First-principles data

Compound; Symmetry; Theory; Calculated energy band gap [eV]
K₃UI₂Br₆; No. 12; hybrid DFT (HSE06); 1.5